a-InGaZnO (In:Ga:Zn = 1:3:2), O atom (neighbours Ga at 1.81 Å (which has 4 O), Ga at 1.82 Å (4 O)), defect-free quenched configuration #5, spectral broadening 1 eV, measured ZnO peak used as the energy calibration standard | LAK with a full core hole on r2SCAN geometries (remark: not checked against measurements; a learned potential made the glass) | O K-edge XANES peak height (absolute cross section, peak 1 of 3) 0.95 Mb | oxygen K-edge photoabsorption cross section at peak 2 of 3 0.40 Mb | O K-edge XAS peak height (absolute cross section, 3rd of 3 peaks) 0.38 Mb
a-InGaZnO (In:Ga:Zn = 3:2:1), O atom (neighbours In at 2.06 Å (which has 5 O), In at 2.07 Å (6 O), In at 2.13 Å (5 O)), defect-free quenched configuration #6, spectral broadening 1 eV, measured ZnO peak used as the energy calibration standard | r2SCAN with half a core hole (remark: not checked against measurements; a learned potential made the glass) | O K-edge XANES peak height (absolute cross section, peak 1 of 2) 1.05 Mb | oxygen K-edge photoabsorption cross section at peak 2 of 2 0.87 Mb
a-InGaZnO (In:Ga:Zn = 1:1:4), O atom (neighbours Ga at 1.84 Å (which has 4 O), Ga at 1.88 Å (5 O), Zn at 2.02 Å (5 O), Zn at 2.25 Å (5 O)), defect-free quenched configuration #6, spectral broadening 1 eV, measured ZnO peak used as the energy calibration standard | r2SCAN with half a core hole (remark: not checked against measurements; a learned potential made the glass) | O K-edge XANES peak height (absolute cross section, peak 1 of 3) 0.96 Mb | oxygen K-edge photoabsorption cross section at peak 2 of 3 1.01 Mb | O K-edge XAS peak height (absolute cross section, 3rd of 3 peaks) 0.43 Mb
amorphous gallium zinc oxide with an atomic Ga:Zn ratio of 1:5, O atom (neighbours Zn at 1.87 Å (which has 4 O), Zn at 2.00 Å (4 O), Zn at 2.04 Å (4 O), Zn at 2.05 Å (4 O)), defect-free quenched configuration #7, spectral broadening 1 eV, measured ZnO peak used as the energy calibration standard | LAK with a full core hole on r2SCAN geometries (remark: not checked against measurements; a learned potential made the glass) | O K-edge XANES peak height (absolute cross section, peak 1 of 4) 0.88 Mb | oxygen K-edge photoabsorption cross section at peak 2 of 4 0.78 Mb | O K-edge XAS peak height (absolute cross section, 3rd of 4 peaks) 0.59 Mb | photoabsorption cross-section σ at O K-edge peak 4 of 4 0.63 Mb
a-InGaZnO (In:Ga:Zn = 1:1:2), O atom (neighbours Ga at 1.85 Å (which has 5 O), In at 2.10 Å (5 O), In at 2.15 Å (6 O), Zn at 2.38 Å (5 O)), defect-free quenched configuration #5, spectral broadening 1 eV, measured ZnO peak used as the energy calibration standard | r2SCAN with half a core hole (remark: not checked against measurements; a learned potential made the glass) | O K-edge XANES peak height (absolute cross section, peak 1 of 2) 1.30 Mb | oxygen K-edge photoabsorption cross section at peak 2 of 2 1.01 Mb
amorphous gallium zinc oxide with an atomic Ga:Zn ratio of 5:1, O atom (of a hydroxyl; neighbours Ga at 1.86 Å (which has 4 O), Ga at 2.04 Å (5 O); H at 1.007 Å; 1.01 Å from the defect) at interstitial H (charge +1; as a hydroxyl; nearest metals Ga at 2.3 Å, Ga at 2.5 Å, Zn at 2.6 Å, Ga at 2.6 Å and Zn at 3.1 Å), spectrum broadened by 1 eV, photon energies calibrated using the experimental ZnO peak | r2SCAN with half a core hole (remark: not checked against measurements; a learned potential made the glass) | O K-edge XANES peak height (absolute cross section, peak 1 of 3) 1.08 Mb | oxygen K-edge photoabsorption cross section at peak 2 of 3 1.42 Mb | O K-edge XAS peak height (absolute cross section, 3rd of 3 peaks) 0.84 Mb
amorphous indium gallium oxide with an atomic In:Ga ratio of 1:2, O atom (of a hydroxyl; neighbours In at 2.22 Å (which has 6 O), In at 2.24 Å (7 O), In at 2.35 Å (6 O); H at 0.984 Å; 0.98 Å from the defect) at interstitial H (charge +1; as a hydroxyl; nearest metals Ga at 2.4 Å, In at 2.6 Å, In at 2.7 Å, In at 2.9 Å and Ga at 3.1 Å), spectrum broadened by 1 eV, photon energies calibrated using the experimental ZnO peak | r2SCAN with a full core hole (remark: not checked against measurements; a learned potential made the glass) | O K-edge XANES peak height (absolute cross section, peak 1 of 4) 0.68 Mb | oxygen K-edge photoabsorption cross section at peak 2 of 4 1.17 Mb | O K-edge XAS peak height (absolute cross section, 3rd of 4 peaks) 1.24 Mb | photoabsorption cross-section σ at O K-edge peak 4 of 4 0.45 Mb
amorphous InGaZnO4 (cooled at 270 K/ps), O atom (of a hydroxyl; neighbours Ga at 2.06 Å (which has 5 O), Zn at 2.14 Å (5 O), In at 2.17 Å (6 O); H at 0.964 Å; 0.96 Å from the defect) at interstitial H (charge +1; as a hydroxyl; nearest metals Ga at 2.3 Å, In at 2.5 Å, Ga at 2.5 Å, Zn at 2.6 Å and Ga at 2.7 Å), 1 eV broadening, energy scale calibrated to ZnO's measured peak | LAK with a full core hole on r2SCAN geometries (remark: not checked against measurements; a learned potential made the glass) | O K-edge XANES peak height (absolute cross section, peak 1 of 3) 1.61 Mb | oxygen K-edge photoabsorption cross section at peak 2 of 3 0.75 Mb | O K-edge XAS peak height (absolute cross section, 3rd of 3 peaks) 0.60 Mb
amorphous In-Ga-Zn oxide (In:Ga:Zn = 2:3:1), O atom (of a hydroxyl; neighbours Ga at 1.90 Å (which has 5 O), In at 2.09 Å (6 O); H at 0.983 Å; 0.98 Å from the defect) at interstitial H (charge +1; as a hydroxyl; nearest metals Ga at 2.5 Å, Ga at 2.6 Å, Ga at 2.6 Å, Zn at 2.7 Å and In at 2.8 Å), 1 eV broadening, energy scale calibrated to ZnO's measured peak | r2SCAN with half a core hole (remark: not checked against measurements; a learned potential made the glass) | O K-edge XANES peak height (absolute cross section, peak 1 of 2) 0.66 Mb | oxygen K-edge photoabsorption cross section at peak 2 of 2 1.14 Mb
amorphous indium gallium oxide with an atomic In:Ga ratio of 3:1, O atom (neighbours Ga at 1.98 Å (which has 4 O), Ga at 2.08 Å (5 O), In at 2.24 Å (5 O), In at 2.29 Å (5 O); 2.19 Å from the defect) at an O vacancy (charge +2; the missing O was bonded to 2 In and 1 Ga; nearest metals In at 2.3 Å, Ga at 2.3 Å, In at 2.4 Å, Ga at 3.2 Å and In at 3.4 Å), spectrum broadened by 1 eV, photon energies calibrated using the experimental ZnO peak | LAK with a full core hole on r2SCAN geometries (remark: not checked against measurements; a learned potential made the glass; includes a lasting rearrangement of the glass) | O K-edge XANES peak height (absolute cross section, peak 1 of 3) 1.07 Mb | oxygen K-edge photoabsorption cross section at peak 2 of 3 0.76 Mb | O K-edge XAS peak height (absolute cross section, 3rd of 3 peaks) 0.68 Mb
amorphous In-Ga-Zn oxide (In:Ga:Zn = 4:1:1), O atom (neighbours In at 2.04 Å (which has 6 O), In at 2.07 Å (5 O), In at 2.18 Å (6 O)), defect-free, quenched sample 6, 1 eV broadening, energy scale calibrated to ZnO's measured peak | LAK with a full core hole on r2SCAN geometries (remark: not checked against measurements; a learned potential made the glass) | O K-edge XANES peak height (absolute cross section, peak 1 of 2) 1.13 Mb | oxygen K-edge photoabsorption cross section at peak 2 of 2 0.76 Mb
amorphous In-Ga-Zn oxide (In:Ga:Zn = 2:2:1), O atom (neighbours Ga at 1.88 Å (which has 4 O), Ga at 1.90 Å (4 O), In at 2.12 Å (6 O)), defect-free, quenched sample 7, 1 eV broadening, energy scale calibrated to ZnO's measured peak | r2SCAN with half a core hole (remark: not checked against measurements; a learned potential made the glass) | O K-edge XANES peak height (absolute cross section, peak 1 of 3) 1.12 Mb | oxygen K-edge photoabsorption cross section at peak 2 of 3 1.16 Mb | O K-edge XAS peak height (absolute cross section, 3rd of 3 peaks) 0.43 Mb
amorphous indium gallium oxide with an atomic In:Ga ratio of 1:5, O atom (neighbours Ga at 1.84 Å (which has 4 O), Ga at 1.93 Å (6 O), Ga at 1.93 Å (5 O); 3.26 Å from the defect) at an O vacancy (charge 0; the missing O was bonded to 1 In and 3 Ga; nearest metals Ga at 1.3 Å, In at 2.2 Å, Ga at 2.4 Å, Ga at 3.0 Å and In at 3.5 Å), spectrum broadened by 1 eV, photon energies calibrated using the experimental ZnO peak | LAK with a full core hole on r2SCAN geometries (remark: not checked against measurements; a learned potential made the glass) | O K-edge XANES peak height (absolute cross section, peak 1 of 3) 0.95 Mb | oxygen K-edge photoabsorption cross section at peak 2 of 3 1.10 Mb | O K-edge XAS peak height (absolute cross section, 3rd of 3 peaks) 0.61 Mb
amorphous indium zinc oxide with an atomic In:Zn ratio of 1:1, O atom (neighbours Zn at 1.89 Å (which has 3 O), Zn at 1.99 Å (4 O), Zn at 2.10 Å (6 O), In at 2.19 Å (6 O); 2.65 Å from the defect) at an O vacancy (charge 0; the missing O was bonded to 1 In and 3 Zn; nearest metals In at 1.9 Å, Zn at 2.0 Å, Zn at 2.3 Å, Zn at 2.4 Å and In at 2.9 Å), spectrum broadened by 1 eV, photon energies calibrated using the experimental ZnO peak | LAK with a full core hole on r2SCAN geometries (remark: not checked against measurements; a learned potential made the glass; it may ionize in a larger cell) | O K-edge XANES peak height (absolute cross section, peak 1 of 2) 1.03 Mb | oxygen K-edge photoabsorption cross section at peak 2 of 2 0.71 Mb
amorphous indium zinc oxide with an atomic In:Zn ratio of 5:1, O atom (neighbours In at 2.02 Å (which has 5 O), In at 2.09 Å (5 O), In at 2.10 Å (3 O); 2.88 Å from the defect) at an O vacancy (charge 0; the missing O was bonded to 1 In and 2 Zn; nearest metals In at 1.7 Å, Zn at 1.7 Å, Zn at 2.6 Å, In at 3.5 Å and In at 3.6 Å), spectrum broadened by 1 eV, photon energies calibrated using the experimental ZnO peak | r2SCAN with half a core hole (remark: not checked against measurements; a learned potential made the glass) | O K-edge XANES peak height (absolute cross section, peak 1 of 4) 1.04 Mb | oxygen K-edge photoabsorption cross section at peak 2 of 4 0.83 Mb | O K-edge XAS peak height (absolute cross section, 3rd of 4 peaks) 0.73 Mb | photoabsorption cross-section σ at O K-edge peak 4 of 4 0.46 Mb
a-InGaZnO (In:Ga:Zn = 1:2:1), O atom (neighbours Ga at 1.80 Å (which has 4 O), Zn at 1.89 Å (4 O), In at 2.05 Å (5 O)), no defects, quench no. 5, restructured to lower energy, spectral broadening 1 eV, energy calibration based on the experimental peak position of ZnO | LAK with a full core hole on r2SCAN geometries (remark: not checked against measurements; a learned potential made the glass) | O K-edge XANES peak height (absolute cross section, peak 1 of 2) 0.84 Mb | oxygen K-edge photoabsorption cross section at peak 2 of 2 0.79 Mb
amorphous indium zinc oxide with an atomic In:Zn ratio of 2:1, O atom (neighbours In at 2.11 Å (which has 5 O), In at 2.17 Å (6 O), In at 2.26 Å (5 O), Zn at 2.27 Å (5 O)), defect-free quenched configuration #5, spectral broadening 1 eV, measured ZnO peak used as the energy calibration standard | LAK with a full core hole on r2SCAN geometries (remark: not checked against measurements; a learned potential made the glass) | O K-edge XANES peak height (absolute cross section, peak 1 of 2) 0.95 Mb | oxygen K-edge photoabsorption cross section at peak 2 of 2 0.80 Mb
non-crystalline In2O3, O atom (of a hydroxyl; neighbours In at 2.12 Å (which has 5 O), In at 2.19 Å (6 O); H at 0.988 Å; 0.99 Å from the defect) at interstitial H (charge +1; as a hydroxyl; nearest metals In at 2.5 Å, In at 2.6 Å, In at 2.7 Å, In at 2.8 Å and In at 3.0 Å), spectrum broadened by 1 eV, photon energies calibrated using the experimental ZnO peak | LAK with a full core hole on r2SCAN geometries (remark: not checked against measurements; a learned potential made the glass) | O K-edge XANES peak height (absolute cross section, peak 1 of 3) 0.70 Mb | oxygen K-edge photoabsorption cross section at peak 2 of 3 1.07 Mb | O K-edge XAS peak height (absolute cross section, 3rd of 3 peaks) 0.89 Mb
amorphous indium zinc oxide with an atomic In:Zn ratio of 1:2, O atom (neighbours Zn at 1.96 Å (which has 4 O), Zn at 1.97 Å (4 O), Zn at 1.99 Å (4 O), Zn at 2.04 Å (4 O)), no defects, quench no. 2, restructured to lower energy, spectral broadening 1 eV, energy calibration based on the experimental peak position of ZnO | LAK with a full core hole on r2SCAN geometries (remark: not checked against measurements; a learned potential made the glass) | O K-edge XANES peak height (absolute cross section, peak 1 of 2) 1.10 Mb | oxygen K-edge photoabsorption cross section at peak 2 of 2 0.57 Mb
a-InGaZnO (In:Ga:Zn = 3:1:2), O atom (neighbours Ga at 1.84 Å (which has 4 O), Zn at 1.95 Å (4 O), Ga at 1.96 Å (5 O); 2.96 Å from the defect) at an O vacancy (charge 0; the missing O was bonded to 1 In, 1 Ga and 2 Zn; nearest metals In at 1.4 Å, Zn at 1.8 Å, Zn at 2.6 Å, Ga at 3.0 Å and Ga at 3.6 Å), spectrum broadened by 1 eV, photon energies calibrated using the experimental ZnO peak | r2SCAN with a full core hole (remark: not checked against measurements; a learned potential made the glass) | O K-edge XANES peak height (absolute cross section, peak 1 of 2) 1.44 Mb | oxygen K-edge photoabsorption cross section at peak 2 of 2 0.82 Mb
amorphous indium gallium oxide with an atomic In:Ga ratio of 2:1, O atom (neighbours Ga at 1.90 Å (which has 5 O), In at 2.03 Å (4 O), In at 2.04 Å (5 O)), defect-free quenched configuration #1, spectral broadening 1 eV, measured ZnO peak used as the energy calibration standard | LAK with a full core hole on r2SCAN geometries (remark: not checked against measurements; a learned potential made the glass) | O K-edge XANES peak height (absolute cross section, peak 1 of 5) 0.93 Mb | oxygen K-edge photoabsorption cross section at peak 2 of 5 0.65 Mb | O K-edge XAS peak height (absolute cross section, 3rd of 5 peaks) 0.80 Mb | photoabsorption cross-section σ at O K-edge peak 4 of 5 0.43 Mb | photoabsorption cross-section σ at O K-edge peak 5 of 5 0.48 Mb
amorphous In-Ga-Zn oxide (In:Ga:Zn = 1:4:1), O atom (neighbours Ga at 1.84 Å (which has 4 O), Ga at 1.89 Å (4 O), Zn at 1.96 Å (4 O)), defect-free, quenched sample 7, 1 eV broadening, energy scale calibrated to ZnO's measured peak | r2SCAN with half a core hole (remark: not checked against measurements; a learned potential made the glass) | O K-edge XANES peak height (absolute cross section, peak 1 of 3) 1.17 Mb | oxygen K-edge photoabsorption cross section at peak 2 of 3 1.33 Mb | O K-edge XAS peak height (absolute cross section, 3rd of 3 peaks) 1.08 Mb
non-crystalline Ga2O3, O atom (neighbours Ga at 1.81 Å (which has 4 O), Ga at 1.91 Å (6 O), Ga at 1.95 Å (5 O)), defect-free quenched configuration #5, spectral broadening 1 eV, measured ZnO peak used as the energy calibration standard | r2SCAN with a full core hole (remark: not checked against measurements; a learned potential made the glass) | O K-edge XANES peak height (absolute cross section, peak 1 of 3) 1.06 Mb | oxygen K-edge photoabsorption cross section at peak 2 of 3 0.90 Mb | O K-edge XAS peak height (absolute cross section, 3rd of 3 peaks) 0.75 Mb
a-InGaZnO (In:Ga:Zn = 2:1:3), O atom (neighbours Zn at 1.91 Å (which has 4 O), Zn at 1.91 Å (4 O), Zn at 1.96 Å (4 O), Zn at 2.30 Å (5 O); 2.58 Å from the defect) at an O vacancy (charge +2; the missing O was bonded to 1 In and 2 Zn; nearest metals Zn at 2.2 Å, Zn at 2.3 Å, In at 2.4 Å, Zn at 3.1 Å and In at 3.1 Å), spectrum broadened by 1 eV, photon energies calibrated using the experimental ZnO peak | r2SCAN with a full core hole (remark: not checked against measurements; a learned potential made the glass) | O K-edge XANES peak height (absolute cross section, peak 1 of 3) 0.80 Mb | oxygen K-edge photoabsorption cross section at peak 2 of 3 0.64 Mb | O K-edge XAS peak height (absolute cross section, 3rd of 3 peaks) 0.68 Mb
a-InGaZnO (In:Ga:Zn = 3:1:1), O atom (neighbours Zn at 1.84 Å (which has 4 O), Ga at 1.87 Å (4 O), In at 2.16 Å (6 O); 2.16 Å from the defect) at an O vacancy (charge +2; the missing O was bonded to 1 In, 1 Ga and 1 Zn; nearest metals In at 2.1 Å, Ga at 2.1 Å, Zn at 2.4 Å, In at 3.2 Å and Ga at 3.3 Å), spectrum broadened by 1 eV, photon energies calibrated using the experimental ZnO peak | r2SCAN with half a core hole (remark: not checked against measurements; a learned potential made the glass) | O K-edge XANES peak height (absolute cross section, peak 1 of 4) 1.06 Mb | oxygen K-edge photoabsorption cross section at peak 2 of 4 0.91 Mb | O K-edge XAS peak height (absolute cross section, 3rd of 4 peaks) 0.92 Mb | photoabsorption cross-section σ at O K-edge peak 4 of 4 0.66 Mb
amorphous gallium zinc oxide with an atomic Ga:Zn ratio of 1:1, O atom (neighbours Ga at 1.84 Å (which has 4 O), Ga at 1.92 Å (5 O), Zn at 1.97 Å (4 O)), defect-free quenched configuration #6, spectral broadening 1 eV, measured ZnO peak used as the energy calibration standard | LAK with a full core hole on r2SCAN geometries (remark: not checked against measurements; a learned potential made the glass) | O K-edge XANES peak height (absolute cross section, peak 1 of 3) 1.17 Mb | oxygen K-edge photoabsorption cross section at peak 2 of 3 0.97 Mb | O K-edge XAS peak height (absolute cross section, 3rd of 3 peaks) 0.47 Mb
amorphous gallium zinc oxide with an atomic Ga:Zn ratio of 2:1, O atom (neighbours Ga at 1.83 Å (which has 4 O), Zn at 1.89 Å (3 O), Zn at 2.06 Å (4 O); 3.32 Å from the defect) at an O vacancy (charge 0; the missing O was bonded to 2 Ga and 1 Zn; nearest metals Ga at 1.2 Å, Ga at 1.5 Å, Zn at 2.7 Å, Ga at 3.5 Å and Zn at 3.6 Å), spectrum broadened by 1 eV, photon energies calibrated using the experimental ZnO peak | LAK with a full core hole on r2SCAN geometries (remark: not checked against measurements; a learned potential made the glass; includes a lasting rearrangement of the glass) | O K-edge XANES peak height (absolute cross section, peak 1 of 3) 1.08 Mb | oxygen K-edge photoabsorption cross section at peak 2 of 3 0.89 Mb | O K-edge XAS peak height (absolute cross section, 3rd of 3 peaks) 0.41 Mb
a-InGaZnO (In:Ga:Zn = 5:1:6), O atom (neighbours Zn at 1.95 Å (which has 4 O), Zn at 2.01 Å (5 O), Zn at 2.04 Å (4 O), Zn at 2.07 Å (4 O)), defect-free quenched configuration #5, spectral broadening 1 eV, measured ZnO peak used as the energy calibration standard | r2SCAN with half a core hole (remark: not checked against measurements; a learned potential made the glass) | O K-edge XANES peak height (absolute cross section, peak 1 of 3) 1.17 Mb | oxygen K-edge photoabsorption cross section at peak 2 of 3 1.20 Mb | O K-edge XAS peak height (absolute cross section, 3rd of 3 peaks) 0.35 Mb